DFT results

| formula | system | theory | remark | result |
|---|---|---|---|---|
| clean (111) facet of Cu | reaction HfCp(NMe2)3 → Hf(C5H5)(NMe2)2* + NMe2* (HfCp(NMe2)3 = (cyclopentadienyl)tris(dimethylamido)hafnium) at a full inhibitor layer of octylphosphonic acid (bound by OctPO3H2 → PC8H18O3* + ½ H2; 5.4 per nm²), less one molecule per cell,, A = 1.48 nm², P = 10 Pa | transition-state theory on optB88-vdW//r²SCAN+rVV10 | not checked against measurements; a surface atom is drawn up, over an unknown barrier; from a constrained structure, not a true saddle; the final products' energy is unknown; the inhibitors move aside, over an unknown barrier; the reference layer relaxed to a lower form; with estimated vibrations | common logarithm of the net per-site reaction rate in s⁻¹ at 150 °C, competition from other reactions ignored -50.3; common logarithm of the net per-site reaction rate in s⁻¹ at 250 °C, competition from other reactions ignored -41.7; common logarithm of the net per-site reaction rate in s⁻¹ at 350 °C, competition from other reactions ignored -35.9 |
| bare W(110) | reaction WOCl4 → WOCl3* + Cl* at a full inhibitor layer of aniline (bound by aniline → C6H6N* + ½ H2; 2.7 per nm²), 1.48 nm² cell, gas at 10 Pa | transition-state theory on r²SCAN+rVV10 | not checked against measurements; each molecule is taken to wait as the bound ion; from a constrained structure, not a true saddle; the adsorbed precursor is ionized, so this holds only at about one per cell; the product can fall back, so it assumes a further step that takes 1 s; with estimated vibrations | common logarithm of the net per-site reaction rate in s⁻¹ at 250 °C, competition from other reactions ignored 1.6; common logarithm of the net per-site reaction rate in s⁻¹ at 400 °C, competition from other reactions ignored 1.0; common logarithm of the net per-site reaction rate in s⁻¹ at 550 °C, competition from other reactions ignored -0.7 |
| clean (110) facet of Mo | reaction MoO2Cl2 → MoOCl2* + O* at a full inhibitor layer of 1,3-diisopropylimidazol-2-ylidene (bound by IiPr → C9H15N2* + ½ H2; 2.0 per nm²), A = 1.54 nm², P = 10 Pa | transition-state theory on rev-vdW-DF2//r²SCAN+rVV10 | not checked against measurements; from a constrained structure, not a true saddle; its electronic state is in doubt; other bonds change too; the adsorbed precursor is ionized, so this holds only at about one per cell; the inhibitors move aside, over an unknown barrier; the product can fall back, so it assumes a further step that takes 1 s; the reference layer relaxed to a lower form; the top may be a constrained point on the way into the layer; with estimated vibrations | common logarithm of the net per-site reaction rate in s⁻¹ at 250 °C, competition from other reactions ignored 4.2 |
| OH-terminated amorphous HfO$_{2}$ (6.7 OH nm⁻²) | reaction O-H* + Hf(NMe2)4 → O-Hf(NMe2)3* + HNMe2 (Hf(NMe2)4 = tetrakis(dimethylamido)hafnium) at a full inhibitor layer of dichlorodimethylsilane (bound by SiMe2Cl2 + H* → SiC2H6Cl* + HCl; 3.3 per nm²), A = 1.19 nm², P = 10 Pa | transition-state theory on rev-vdW-DF2//r²SCAN+rVV10 | not checked against measurements; a surface atom is drawn up, over an unknown barrier; one patch of a glass that a learned potential made; with estimated vibrations | common logarithm of the net per-site reaction rate in s⁻¹ at 150 °C, competition from other reactions ignored -26.1; common logarithm of the net per-site reaction rate in s⁻¹ at 250 °C, competition from other reactions ignored -22.1; common logarithm of the net per-site reaction rate in s⁻¹ at 350 °C, competition from other reactions ignored -19.4 |
| clean (100)-oriented TiN surface | reaction [C4H7O2]* + Ru(tmm)(CO)3 → [C4H7O2]Ru(tmm)(CO)2* + CO (Ru(tmm)(CO)3 = tricarbonyl(trimethylenemethane)ruthenium) at a full inhibitor layer of butanoic acid (bound by nPrCOOH → C4H7O2* + ½ H2; 5.6 per nm²), A = 1.78 nm², P = 10 Pa | transition-state theory on optB88-vdW//r²SCAN+rVV10 | not checked against measurements; from a constrained structure, not a true saddle; its electronic state is in doubt; the final products' energy is unknown; with estimated vibrations | common logarithm of the net per-site reaction rate in s⁻¹ at 150 °C, competition from other reactions ignored -84.9; common logarithm of the net per-site reaction rate in s⁻¹ at 250 °C, competition from other reactions ignored -69.1; common logarithm of the net per-site reaction rate in s⁻¹ at 350 °C, competition from other reactions ignored -58.4 |
| H-passivated Ge(100)-2×1 with each dimer atom bonded to one H | reaction Ru(EtCp)2 → Ru(EtCp)* + EtCp* (with further changes of bonds; Ru(EtCp)2 = bis(ethylcyclopentadienyl)ruthenium), A = 1.28 nm², P = 10 Pa | transition-state theory on rev-vdW-DF2//r²SCAN+rVV10 | this method missed its lab check on sticking probabilities; a lower path may exist; other bonds change too; with estimated vibrations | common logarithm of the net per-site reaction rate in s⁻¹ at 150 °C, competition from other reactions ignored -28.7; common logarithm of the net per-site reaction rate in s⁻¹ at 250 °C, competition from other reactions ignored -23.2; common logarithm of the net per-site reaction rate in s⁻¹ at 350 °C, competition from other reactions ignored -19.4; common logarithm of the net per-site reaction rate in s⁻¹ at 450 °C, competition from other reactions ignored -16.6 |
| hydroxylated rutile SnO$_{2}$ (110) slab with 4.7 terminal OH/nm² and 4.7 bridging OH/nm² | reaction Mo(CO)6 → Mo(CO)5* + CO, A = 1.29 nm², P = 10 Pa | transition-state theory on HSE06-D3(BJ)//r²SCAN+rVV10 | r2SCAN+rVV10 missed its lab check on sticking probabilities; sensitive to the slab's thickness | common logarithm of the net per-site reaction rate in s⁻¹ at 150 °C, competition from other reactions ignored -9.8; common logarithm of the net per-site reaction rate in s⁻¹ at 250 °C, competition from other reactions ignored -7.9; common logarithm of the net per-site reaction rate in s⁻¹ at 350 °C, competition from other reactions ignored -6.6; common logarithm of the net per-site reaction rate in s⁻¹ at 450 °C, competition from other reactions ignored -5.6 |
| clean (0001) facet of Ru | reaction C5H14NSi* → CH2* + C4H12NSi* at a full inhibitor layer of (dimethylamino)trimethylsilane (bound by SiMe3(NMe2) → SiC5H14N* + ½ H2; 1.9 per nm²), lateral cell area: 1.57 nm² | transition-state theory on optB88-vdW//r²SCAN+rVV10 | r2SCAN+rVV10 missed its lab check on layers' densities and losses; a lower path may exist; faster ways of decomposing weren't searched; the product can fall back, so it assumes a further step that takes 1 s; the products may lie far above their lowest places; with estimated vibrations | common logarithm of the net per-site reaction rate in s⁻¹ at 150 °C, competition from other reactions ignored 0.9; common logarithm of the net per-site reaction rate in s⁻¹ at 250 °C, competition from other reactions ignored 0.6; common logarithm of the net per-site reaction rate in s⁻¹ at 350 °C, competition from other reactions ignored 0.4; common logarithm of the net per-site reaction rate in s⁻¹ at 450 °C, competition from other reactions ignored 0.2 |
| OH-terminated amorphous SiO$_{2}$ (4.1 OH nm⁻²) | reaction O-H* + Cu(dmap)2 → O-Cu(dmap)* + Hdmap (Cu(dmap)2 = bis(1-dimethylamino-2-propoxo)copper) at a full inhibitor layer of (dimethylamino)trimethylsilane (bound by SiMe3(NMe2) + H* → SiC3H9* + C2H7N; 2.8 per nm²), less one molecule per cell,, A = 1.45 nm², P = 10 Pa | transition-state theory on rev-vdW-DF2//r²SCAN+rVV10 | not checked against measurements; an unconfirmed saddle; one patch of a glass that a learned potential made; the slab has a lower form; with estimated vibrations | common logarithm of the net per-site reaction rate in s⁻¹ at 150 °C, competition from other reactions ignored -4.9; common logarithm of the net per-site reaction rate in s⁻¹ at 250 °C, competition from other reactions ignored -4.6; common logarithm of the net per-site reaction rate in s⁻¹ at 350 °C, competition from other reactions ignored -4.3 |
| amorphous WO3 with 4.1 OH per nm² (a model of tungsten's native oxide), carrying the product of O-H* + Ru(C6H6)(chd) → O-Ru(C6H6)(chd·H)* | reaction Ru(C6H6)(chd·H)* + H2 → Ru(chd·H)(H2)* + C6H6 (with the co-reactant's H-H bond parted), A = 1.46 nm², P = 10 Pa | transition-state theory on optB88-vdW//r²SCAN+rVV10 | not checked against measurements; a higher saddle may lie on the way; a lower path may exist; an unconfirmed saddle; one patch of a glass that a learned potential made; with estimated vibrations | common logarithm of the net per-site reaction rate in s⁻¹ at 150 °C, competition from other reactions ignored 1.1; common logarithm of the net per-site reaction rate in s⁻¹ at 250 °C, competition from other reactions ignored 1.7; common logarithm of the net per-site reaction rate in s⁻¹ at 350 °C, competition from other reactions ignored 2.2; common logarithm of the net per-site reaction rate in s⁻¹ at 450 °C, competition from other reactions ignored 2.5 |
| Cu2O(100) with 5.6 bridging OH per nm² (a model of copper's native oxide), carrying the product of Mo(cht)(CO)3 → Mo(cht)(CO)2* + CO | reaction Mo(cht)(CO)2* + H2 → MoH(CO)2(cht·H)*, A = 1.43 nm², P = 10 Pa | transition-state theory on r²SCAN+rVV10 | not checked against measurements; the product can fall back, so it assumes a further step that takes 1 s; the reference surface relaxed to a lower form; with estimated vibrations | common logarithm of the net per-site reaction rate in s⁻¹ at 150 °C, competition from other reactions ignored -16.6; common logarithm of the net per-site reaction rate in s⁻¹ at 250 °C, competition from other reactions ignored -15.4; common logarithm of the net per-site reaction rate in s⁻¹ at 350 °C, competition from other reactions ignored -14.6; common logarithm of the net per-site reaction rate in s⁻¹ at 450 °C, competition from other reactions ignored -14.0 |
| Si(100)-(2×1), with one NH2 and one H on each dimer, and every NH2 on the same side of the row | reaction N-H* + MoO2Cl2 → N-MoO2Cl* + HCl at a full inhibitor layer of butanethiol (bound by BuSH + NH2* → C4H9S* + NH3; 3.4 per nm²), less one molecule per cell,, 1.18 nm² cell, gas at 10 Pa | transition-state theory on rev-vdW-DF2//r²SCAN+rVV10 | not checked against measurements; an unconfirmed saddle; with estimated vibrations | common logarithm of the net per-site reaction rate in s⁻¹ at 250 °C, competition from other reactions ignored -2.4; common logarithm of the net per-site reaction rate in s⁻¹ at 400 °C, competition from other reactions ignored -2.1; common logarithm of the net per-site reaction rate in s⁻¹ at 550 °C, competition from other reactions ignored -1.8 |
| Si0.5Ge0.5(100), with OH on each dimer's Si and H on its Ge, on alternate sides of the row | reaction O-[C3H9Si]* + MoO2Cl2 → O-MoOCl2(O[C3H9Si])* at a full inhibitor layer of (dimethylamino)trimethylsilane (bound by SiMe3(NMe2) + H* → SiC3H9* + C2H7N; 3.3 per nm²), less one molecule per cell,, 1.22 nm² cell, gas at 10 Pa | transition-state theory on rev-vdW-DF2//r²SCAN+rVV10 | not checked against measurements; one random arrangement of the alloy; the product can fall back, so it assumes a further step that takes 1 s; with estimated vibrations | common logarithm of the net per-site reaction rate in s⁻¹ at 250 °C, competition from other reactions ignored -12.5; common logarithm of the net per-site reaction rate in s⁻¹ at 400 °C, competition from other reactions ignored -12.9; common logarithm of the net per-site reaction rate in s⁻¹ at 550 °C, competition from other reactions ignored -13.2 |
| NH$_{2}$/NH-terminated amorphous Si$_{3}$N$_{4}$ (4.3 NH$_{2}$/nm², 4.3 NH/nm²) | reaction N-H* + Ru(EtCp)2 → N-Ru(EtCp)* + EtCpH (Ru(EtCp)2 = bis(ethylcyclopentadienyl)ruthenium) at a full inhibitor layer of phenol (bound by phenol → C6H5O* + H*; 1.7 per nm²), less one molecule per cell,, A = 1.16 nm², P = 10 Pa | transition-state theory on HSE06-D3(BJ)//r²SCAN+rVV10 | not checked against measurements; an unconfirmed saddle; its edge-sharing tetrahedra may be unusually reactive; one patch of a glass that a learned potential made; the slab has a lower form; with estimated vibrations | common logarithm of the net per-site reaction rate in s⁻¹ at 150 °C, competition from other reactions ignored -20.7; common logarithm of the net per-site reaction rate in s⁻¹ at 250 °C, competition from other reactions ignored -15.3; common logarithm of the net per-site reaction rate in s⁻¹ at 350 °C, competition from other reactions ignored -12.3 |
| amorphous Ta$_{2}$O$_{5}$ with 4.7 OH/nm² after O-H* + Mo(C$_{6}$H$_{6}$)$_{2}$ → O-Mo(C$_{6}$H$_{6}$)(C$_{6}$H$_{6}$·H)* | reaction Mo(C6H6)(C6H6·H)* + H2 → Mo(C6H6·H)(H2)* + C6H6 (with the co-reactant's H-H bond parted), A = 1.27 nm², P = 10 Pa | transition-state theory on HSE06-D3(BJ)//r²SCAN+rVV10 | not checked against measurements; a lower path may exist; from a constrained structure, not a true saddle; one patch of a glass that a learned potential made; the slab has a lower form; with estimated vibrations | common logarithm of the net per-site reaction rate in s⁻¹ at 150 °C, competition from other reactions ignored -7.5; common logarithm of the net per-site reaction rate in s⁻¹ at 250 °C, competition from other reactions ignored -5.0; common logarithm of the net per-site reaction rate in s⁻¹ at 350 °C, competition from other reactions ignored -3.4; common logarithm of the net per-site reaction rate in s⁻¹ at 450 °C, competition from other reactions ignored -2.3 |
| OH-terminated amorphous Al$_{2}$O$_{3}$ (7.2 OH nm⁻²) | reaction [C8H11O2Si]* + Mo(CO)6 → [C8H11O2Si]Mo(CO)5* + CO at a full inhibitor layer of trimethoxy(phenyl)silane (bound by SiPh(OMe)3 + H* → SiC8H11O2* + CH4O; 1.8 per nm²), A = 1.11 nm², P = 10 Pa | transition-state theory on rev-vdW-DF2//r²SCAN+rVV10 | not checked against measurements; one patch of a glass that a learned potential made; the slab has a lower form; with estimated vibrations | common logarithm of the net per-site reaction rate in s⁻¹ at 150 °C, competition from other reactions ignored -11.1; common logarithm of the net per-site reaction rate in s⁻¹ at 250 °C, competition from other reactions ignored -8.9; common logarithm of the net per-site reaction rate in s⁻¹ at 350 °C, competition from other reactions ignored -7.4 |
| native cobalt oxide, modelled as wurtzite CoO(0001) with 5.7 bridging OH/nm² | reaction Ru(tmm)(CO)3 → C7H5O3Ru* + H* (by C-H scission, and then H2O leaves to the gas; Ru(tmm)(CO)3 = tricarbonyl(trimethylenemethane)ruthenium) at a full inhibitor layer of 3-hexyne (bound by hexyne + H* → C6H11*; 2.8 per nm²), A = 1.40 nm², P = 10 Pa | transition-state theory on r²SCAN+rVV10 | not checked against measurements; an unconfirmed saddle; with estimated vibrations | common logarithm of the net per-site reaction rate in s⁻¹ at 150 °C, competition from other reactions ignored -37.6; common logarithm of the net per-site reaction rate in s⁻¹ at 250 °C, competition from other reactions ignored -29.8; common logarithm of the net per-site reaction rate in s⁻¹ at 350 °C, competition from other reactions ignored -24.5 |